Relaxed structures from a DFT study of these cases:
- (2,4-dimethylpentadienyl)(ethylcyclopentadienyl)ruthenium adsorbed on a full inhibitor layer of ethanol (bound by EtOH → C2H5O* + ½ H2; 5.7 per nm²) on bare Ru(0001)
- the reaction Ru(EtCp)(dmpd) → C14H19Ru* + H* (by C-H scission; Ru(EtCp)(dmpd) = (2,4-dimethylpentadienyl)(ethylcyclopentadienyl)ruthenium) at a full inhibitor layer of ethanol (bound by EtOH → C2H5O* + ½ H2; 5.7 per nm²) on bare Ru(0001)
- the reaction [C2H5O]* + Ru(EtCp)(dmpd) → dmpd* + [C2H5O]Ru(EtCp) (Ru(EtCp)(dmpd) = (2,4-dimethylpentadienyl)(ethylcyclopentadienyl)ruthenium) at a full inhibitor layer of ethanol (bound by EtOH → C2H5O* + ½ H2; 5.7 per nm²) on bare Ru(0001)
- (2,4-dimethylpentadienyl)(ethylcyclopentadienyl)ruthenium adsorbed on a full inhibitor layer of ethanol (bound by EtOH → C2H5O* + ½ H2; 5.7 per nm²), less one molecule per cell, on bare Ru(0001)
- the reaction Ru(EtCp)(dmpd) → C14H19Ru* + H* (by C-H scission; Ru(EtCp)(dmpd) = (2,4-dimethylpentadienyl)(ethylcyclopentadienyl)ruthenium) at a full inhibitor layer of ethanol (bound by EtOH → C2H5O* + ½ H2; 5.7 per nm²), less one molecule per cell, on bare Ru(0001)
- the reaction [C2H5O]* + Ru(EtCp)(dmpd) → dmpd* + [C2H5O]Ru(EtCp) (Ru(EtCp)(dmpd) = (2,4-dimethylpentadienyl)(ethylcyclopentadienyl)ruthenium) at a full inhibitor layer of ethanol (bound by EtOH → C2H5O* + ½ H2; 5.7 per nm²), less one molecule per cell, on bare Ru(0001)

They can include metastable forms and reference structures, such as a clean host or a free molecule. Learned potentials proposed many of the starting structures, and made any amorphous part.

A molecule (C9H14ORu), relaxed in r2SCAN+rVV10:
25
C9H14ORu
C 2.476 -1.873 -0.678
C 1.529 -2.484 -1.689
O 0.204 -2.067 -1.467
H 2.189 -2.171 0.332
H 2.436 -0.784 -0.737
H 3.502 -2.197 -0.863
H 1.816 -2.197 -2.709
H 1.561 -3.579 -1.635
Ru -0.946 -1.042 -0.439
C -2.152 0.694 -0.074
C -0.796 0.89 0.357
C 0.128 1.971 -0.092
C -0.051 3.248 0.733
C -0.53 -0.1 1.371
C -1.711 -0.901 1.531
C -2.709 -0.397 0.645
H -2.643 1.254 -0.857
H 1.159 1.618 -0.014
H -0.055 2.182 -1.15
H 0.145 3.057 1.79
H -1.07 3.627 0.647
H 0.632 4.029 0.396
H 0.399 -0.214 1.911
H -1.822 -1.746 2.193
H -3.692 -0.818 0.497
